DFT results

MoRh2 intermetallic (Cmcm); PBEsol; mean atomic volume 14.0 Å^3/atom
CuPtAl2 intermetallic (Pmmm); r2SCAN+SOC; mean atomic volume 13.7 Å^3/atom
Ni2Co3Pd intermetallic (P-6m2), -1.5% biaxial strain in the (11-20) plane, other dimensions held; PET-OMat-S (machine-learned potential); strain energy 6.920 meV per atom; average in-plane stress (tensile positive) -6.384 GPa
Al2BPAs2 (P3m1), +1% biaxial strain in the (0001) plane, other dimensions held; MACE-MPA-0 (machine-learned potential); strain energy 2.066 meV per atom; average in-plane stress (tensile positive) 1.674 GPa